Simulation summary

wattersite (CrHg5O6), substitutional Ga impurity at the Hg site (site 1 of 3), 1 in 10 by HSE06 (remark: doubtful: it includes the strain energy of another functional's geometry) => ΔE_sub -2.70 eV
Ru2CoNi2Al3 [R3m], neutral Co on the Ru site (8-fold site), 32-atom cell by PBEsol => N(E) within ~0.4 eV of E_F 0.785 states/eV per atom, spin polarization near E_F -42.28 %, net spin magnetic moment per cell 10.24 μ_B, largest local spin magnetic moment μ_spin 1.668 μ_B
CaTaIr [P4/nmm] by optPBE-vdW (remark: doubtful: it includes the strain energy of another functional's geometry) => ΔE_f -0.48 eV atom⁻¹
Mg2CuPt11Ga2 [Cm], far pair by HSE06 (remark: doubtful: it includes the strain energy of another functional's geometry) => pair interaction energy E_int (negative values indicate attraction) -0.277 eV
Bi2Ge3O9 [P63/m], B substituting for Ge, 1 in 6 by r2SCAN+rVV10 => ΔE_sub 0.19 eV
antiperovskite Sc3InN, substitutional Li impurity at the In site, 1 in 8 by r²SCAN => a 4.465 Å, avg. dopant–NN distance (12 neighbors) 3.145 Å, relative change in volume per atom 0.124 %
Ga6PAs5 [Pmm2], substitutional Al impurity at the Ga site (site 3 of 4), 1 in 12 by RS-DDH => calculated largest E_g near the Fermi energy 1.438 eV, calculated E_LUMO − E_HOMO 1.438 eV
Ti4Cu3Al [P4mm], substitutional Hf impurity at the Ti site (site 2 of 4), 1 in 16 by mBEEF (remark: doubtful: it includes the strain energy of another functional's geometry) => ΔE_sub 0.07 eV
Ti2PdSi2(100) surface [P4/mbm], 6.2 Å film by r²SCAN => average nearest-neighbor distance ⟨d_NN⟩ 2.464 Å, slab thickness between the outermost nuclei 5.080 Å, minimum interatomic distance 2.377 Å
WMo2Se4Te2, substitutional Bi impurity at the Se site (site 2 of 4) in a sheet, 1 in 12 by r²SCAN (remark: doubtful) => electron affinity χ 5.22 eV
CrRu2(001) surface [C2/m], 12.0 Å film by PBEsol => N(E) within ~0.2 eV of E_F 1.161 states/eV per atom, spin polarization near E_F 4.37 %, largest local spin magnetic moment μ_spin 1.653 μ_B
Nb3WVC5 [R3m], neutral Nb on the vanadium site, 40-atom cell, from the pure elements by HSE06 (remark: doubtful: it includes the strain energy of another functional's geometry) => energy of formation -0.94 eV
In2PBi [I-42d], substitutional Sn impurity at the Bi site, 1 in 8 by vdW-DF-C09 (remark: doubtful: it includes the strain energy of another functional's geometry) => ΔE_sub 0.47 eV
TaNb2Ge6 [C222], substitutional Zr impurity at the Ta site, 1 in 4 by r²SCAN => a 4.991 Å, b lattice parameter 8.640 Å, c lattice constant 6.791 Å, avg. dopant–NN distance (10 neighbors) 2.834 Å, relative change in volume per atom 0.949 %
Ca5Zn2Sb [Fmmm], neutral missing Sb atom, 32-atom cell by PBEsol => N(E) within ~0.4 eV of E_F 0.874 states/eV per atom
Mn2GeBr6 [C2/m], 2D slab, 2 layers by r2SCAN+rVV10 => average nearest-neighbor distance ⟨d_NN⟩ 2.698 Å, thickness d from the bottommost to the topmost atom 9.473 Å, average interlayer distance d 6.294 Å
SrMgGaGe2 [I-4m2] by r2SCAN-L => N(E) within ~0.2 eV of E_F 0.325 states/eV per atom
FrAsH [C2/m] by HSEsol => calculated band-gap energy 0.88 eV
UBiTe(101) surface [P4/nmm], 7.8 Å film by PBEsol => γ_surf 0.76 J m⁻²
Ga2SiS(110) surface [I-42d], 11.7 Å film by HSE06 => electron affinity χ 3.92 eV
InS [Pnnm], Mn substituting for In, 1 in 16 by r2SCAN+rVV10 (remark: doubtful: it relaxed to a cell whose proportions differ from the given one's by over 8%) => net spin magnetic moment per cell 4 μ_B, largest local spin magnetic moment μ_spin 4.085 μ_B
Ba6S5 [C2/m] by PET-OMAD-S (machine-learned potential) => ΔE_f -1.88 eV atom⁻¹
Hf5RhSb2 [I4/mcm], (101) surface, 7.3 Å film by PBEsol => N(E) within ~0.2 eV of E_F 1.077 states/eV per atom
Hf3Ti2Sb3 [P63/mcm] by r²SCAN => N(E) within ~0.4 eV of E_F 0.780 states/eV per atom